DFT results

At the r²SCAN level, ordered Mg0.25Cd0.75S in C2/m shows an average volume per atom of 19.7 A^3/atom.

According to WC, ZrNi2Al in P63/mmc has an average volume per atom of 14.2 A^3/atom.

According to HSE06, AgGe in Cmcm has an average volume per atom of 18.4 A^3/atom.

According to SevenNet-l3i5 (machine-learned potential), Sc2BAlN4 in P3m1 has an average volume per atom of 11.5 A^3/atom.

At the r²SCAN level, NaY2AgSe4 in P2/m (at 4 GPa) shows an average volume per atom of 23.2 A^3/atom.

At the PBEsol level, KYSSe in R3m shows an average volume per atom of 26.6 A^3/atom.

At the HSE06 level, FrRbAg2Te2 in P-3m1 (at 1.5 GPa) shows an average volume per atom of 35.1 A^3/atom.

At the MACE-MPA-0 (machine-learned potential) level, Pb2GeSiO8 in C2/m shows an average volume per atom of 11.6 A^3/atom.